compound  symmetry  method  remark  E_f [eV/atom]
Al5N2As3  R3m  DFT-LDA  doubtful: it includes the strain energy of another functional's geometry  -0.5
SrAg5Ga  I-4m2  SCAN  doubtful: it includes the strain energy of another functional's geometry  -0.2
Sr2Nb2O7  C2/m  hybrid DFT (HSE06)  -  -3.0
GaAlNP  P2221  DFT (PBEsol)  -  -0.5
Cd5Sn3Se8  R-3m  DFT (r2SCAN)  -  -0.6
ordered LiSr0.5Ca0.5Bi  P-3m1  DFT (PBEsol)  -  -0.9
Y3Lu3WO12  R3  BLYP  doubtful: it includes the strain energy of another functional's geometry  -3.5
Ti3NbMoSi3  P4mm  hybrid DFT (HSE06)  -  -0.4
ScInSb2Te6  Imm2  DFT (r2SCAN)  -  -0.3
Mn8CN  Fm-3m  TPSS  doubtful: it includes the strain energy of another functional's geometry  0.2
ZrNi4Au  F-43m  r²SCAN-L  -  -0.4
K2AgAs  Cmcm  r²SCAN+SOC  -  -0.5